Computed values

When La2Y3Ru2 (space group C2/m) is calculated with r2SCAN, the real part of the dielectric function at 633 nm is 1.1 and the Im(ε) at 633 nm is 21.

When TiNi2B4 (space group Immm) is calculated with r2SCAN, the real part of the dielectric function at 633 nm is -3.6 and the Im(ε) at 633 nm is 25.

We ran r2SCAN+rVV10 on NbCoTe2 (space group P21/c) and found that its real part of the dielectric function at 633 nm is 8.7 and its Im(ε) at 633 nm is 14.

We ran r2SCAN on FeNi (space group Pmmn) and found that its real part of the dielectric function at 633 nm is -5.3 and its Im(ε) at 633 nm is 23.

When Al3AgSr3 (space group C2/m) is calculated with r2SCAN, the real part of the dielectric function at 633 nm is -3.7 and the Im(ε) at 633 nm is 13.

When Pt9TaY2 (space group P4/mmm) is calculated with r2SCAN, the real part of the dielectric function at 633 nm is 23 and the Im(ε) at 633 nm is 32.

We ran r2SCAN+rVV10 on Au2Ba2Sb (space group C2/m) and found that its real part of the dielectric function at 633 nm is 6.0 and its Im(ε) at 633 nm is 12.

We ran r2SCAN on ZnPd6Ba2B (space group R-3m) and found that its real part of the dielectric function at 633 nm is 3.7 and its Im(ε) at 633 nm is 24.

When IrMg2 (space group I4/mcm) is calculated with r2SCAN, the real part of the dielectric function at 633 nm is -2.1 and the Im(ε) at 633 nm is 11.

We ran r2SCAN on Ga4Mg2Sr (space group Immm) and found that its real part of the dielectric function at 633 nm is 4.5 and its Im(ε) at 633 nm is 19.

When GaSr (space group Cmcm) is calculated with r2SCAN, the real part of the dielectric function at 633 nm is -0.40 and the Im(ε) at 633 nm is 15.

We ran r2SCAN on RhFe3 (space group Fm-3m) and found that its real part of the dielectric function at 633 nm is -6.2 and its Im(ε) at 633 nm is 26.

We ran r2SCAN on Ca3Au (space group P21/m) and found that its real part of the dielectric function at 633 nm is -9.6 and its Im(ε) at 633 nm is 8.2.

We ran r2SCAN on ZnRuLa (space group P21/c) and found that its real part of the dielectric function at 633 nm is 0.13 and its Im(ε) at 633 nm is 28.

We ran r2SCAN on Hf2FeRh (space group Fm-3m) and found that its real part of the dielectric function at 633 nm is 4.4 and its Im(ε) at 633 nm is 23.

When AuIr2Zr2 (space group P4/mbm) is calculated with r2SCAN, the real part of the dielectric function at 633 nm is 3.2 and the Im(ε) at 633 nm is 20.

When TiV5Mo2 (space group I4/mmm) is calculated with r2SCAN, the real part of the dielectric function at 633 nm is -0.70 and the Im(ε) at 633 nm is 23.

When CuZrMg2 (space group P4mm) is calculated with r2SCAN, the real part of the dielectric function at 633 nm is 1.2 and the Im(ε) at 633 nm is 19.

We ran r2SCAN on Ni5Si3 (space group Cmmm) and found that its real part of the dielectric function at 633 nm is 0.70 and its Im(ε) at 633 nm is 18.

We ran r2SCAN+rVV10 on Y4As2PTe (space group P2/m) and found that its real part of the dielectric function at 633 nm is 8.5 and its Im(ε) at 633 nm is 5.5.

We ran r2SCAN on Pt5HfP (space group P4/mmm) and found that its real part of the dielectric function at 633 nm is 11 and its Im(ε) at 633 nm is 26.

When Nb2AuS4 (space group P3m1) is calculated with r2SCAN+rVV10, the real part of the dielectric function at 633 nm is 12 and the Im(ε) at 633 nm is 4.4.

When Pu3Sb (space group Pm-3m) is calculated with r2SCAN+rVV10, the real part of the dielectric function at 633 nm is -2.0 and the Im(ε) at 633 nm is 21.

When ordered Mg0.5Zn2.5Ga4 (space group I-4) is calculated with r2SCAN, the real part of the dielectric function at 633 nm is -29 and the Im(ε) at 633 nm is 50.

When Ag2SnAsS4 (space group P1) is calculated with r2SCAN, the real part of the dielectric function at 633 nm is 12 and the Im(ε) at 633 nm is 5.2.

When IrRu4Nb4 (space group I4/mmm) is calculated with r2SCAN, the real part of the dielectric function at 633 nm is 3.0 and the Im(ε) at 633 nm is 33.

We ran r2SCAN on PaCuTlS4 (space group P21/m) and found that its real part of the dielectric function at 633 nm is 9.7 and its Im(ε) at 633 nm is 11.

We ran r2SCAN on PdZn5 (space group Pmmn) and found that its real part of the dielectric function at 633 nm is -18 and its Im(ε) at 633 nm is 17.

We ran r2SCAN on AuPtNb2 (space group I4/mmm) and found that its real part of the dielectric function at 633 nm is -11 and its Im(ε) at 633 nm is 22.

When Ru3Ba2B5 (space group C2) is calculated with r2SCAN, the real part of the dielectric function at 633 nm is 8.5 and the Im(ε) at 633 nm is 14.

We ran r2SCAN on TaW2Mo (space group Pmmm) and found that its real part of the dielectric function at 633 nm is -2.2 and its Im(ε) at 633 nm is 23.

We ran r2SCAN+rVV10 on AlY4TeSe2 (space group P2/m) and found that its real part of the dielectric function at 633 nm is 0.18 and its Im(ε) at 633 nm is 9.3.